Neutral Cu_La (15-fold site) in La3Fe2Cu2Si4 [Immm] (33-atom supercell, referenced to the pure elements) was studied in PBEsol, where its defect formation enthalpy ΔHf equals 3.7 eV.
A (010)-oriented surface of In2Ga2BAs5 [Cm] (film 4.0 angstroms in thickness) was studied in HSEsol, where its electron affinity χ equals 3.6 eV.
Within r²SCAN, Cr8Co [C2/m] is found to have a magnetic moment of 0.4 μ_B/atom.
S substituting for O (site 1 of 2) in Ba2SrO3 [Fddd] (1 in 12) was studied in HSE06 (remark: doubtful: it includes the strain energy of another functional's geometry), where its energy of substitution equals 1.3 eV.
WRhNi6 [I4/mmm] was studied in HSE06 (remark: doubtful: it includes the strain energy of another functional's geometry), where its ΔHf equals 0.0 eV atom⁻¹.
Within vdW-DF-C09, a (101)-oriented surface of Ca3Pd2 [P4/mbm] (film 14.5 angstroms in thickness) (remark: doubtful: it includes the strain energy of another functional's geometry) is found to have an E_surf of 1.1 J/m^2.
Within SevenNet-l3i5 (machine-learned potential), CuI2Cl [P21/m] is found to have a ΔHf of -0.3 eV atom⁻¹.
The (110) surface of Zn2ZrGe2 [Cmcm] (11.2 Å film) was studied in PBEsol, where its electronic density of states near the Fermi level (within about 0.2 eV) equals 0.379 states/eV per atom.
Within PET-MAD-S 1.6 (machine-learned potential), a (110)-oriented surface of TiAuAl [I4mm] (film 6.2 angstroms in thickness) is found to have an E_surf of 1.5 J/m^2.
The (100) surface of Rb2AgBiCl6 [I4/m] (3.7 Å film) was studied in r2SCAN+D3(BJ)-ATM (remark: doubtful: the gap is so narrow that the bands may be crossed or inverted), where its calculated minimum direct energy gap equals 0.134 eV.
Cs2Ag2TiTe4 [P2] was studied in r²SCAN, where its hole effective mass (harmonic mean over directions) equals 0.693 m₀.
Within MACE-MPA-0 (machine-learned potential), NbW4CN4 [P3m1] is found to have a single-crystal elastic constant C44 of 118.7 GPa and a Voigt-Reuss-Hill Poisson ratio ν_VRH of 0.333.